DFT results

A 2D sheet of ZrSnS4 (in-plane uniaxial ε = +2.4%, ⊥ shortest lattice translation) was studied in r²SCAN, where its frequency of the lowest Γ-point optical mode (negative values denote imaginary frequencies) equals 44.04 1/cm.
ZrTaCN in R3m (+1.5% biaxial strain in the (0001) plane) was studied in PET-OMat-S (machine-learned potential), where its cell volume per atom equals 12.0 Å³/atom.
Within PBE, Be4CuZn in F-43m is found to have a unit-cell edge length a of 6.097 angstrom, a D_calc of 4.835 g cm⁻³ and a ⟨dNN⟩ of 2.274 angstrom.
Within LDA, Zr10AlPb6Sn in P-31m (uniaxial strain ε = +2.25% along [11-20]) is found to have a density of electronic states g(E) within roughly 0.4 eV on either side of the Fermi level of 0.643 states/eV per atom.
Within r²SCAN, GaAl in C2/m ((001) in-plane biaxial strain of +2%) is found to have a unit-cell edge length a of 9.818 angstrom, a unit-cell parameter b of 2.982 angstrom, a c of 4.718 angstrom, a D_calc of 4.746 g cm⁻³, a ⟨dNN⟩ of 2.781 angstrom and a shortest Al nearest-neighbour distance of 2.781 angstrom.
Within SevenNet-l3i5+D3(BJ) (machine-learned potential), KH2PO3Te in Cm (remark: without LO-TO splitting) is found to have a highest Γ-point phonon frequency of 2434 1/cm.
Within PBE, TaTi2N3 in R32 is found to have a calculated band gap of 0.00 eV.
Na2LaYO4 in C2/m (uniaxial strain ε = -1% along [100]) was studied in HSE06@PBE, where its calculated minimum direct band gap equals 5.739 eV.
TiYSc2O6 in R32 was studied in r²SCAN, where its magnetization M equals 0.10 μB/atom.
Within WC, Ga5AlN6 in R3 is found to have a calculated band gap of 2.31 eV.
HfNbCN in P4/mmm was studied in PBE (remark: doubtful: it includes the strain energy of another functional's geometry), where its formation energy from the elements equals -1.06 eV/atom.
Hg3Bi2 in P-3m1 was studied in PET-OMat-S (machine-learned potential) (remark: without LO-TO splitting), where its highest Γ-point phonon frequency equals 81 1/cm.
CrNbS2O10 in P4 was studied in PBEsol, where its maximum local spin moment equals 2.436 Bohr magnetons.
Within PBE, CdZnO2 in P3m1 (remark: doubtful: the gap is so narrow that the bands may be crossed or inverted) is found to have a calculated band gap of 0.05 eV.
Within PBEsol, CdFe2O4 in I4_1/amd ([110], [001] shear strain component = +3%) is found to have a magnetization M of 0.00 μB/atom.
Within PBEsol, Sn3ZnO4 in Cm is found to have a calculated minimum direct band gap of 1.241 eV.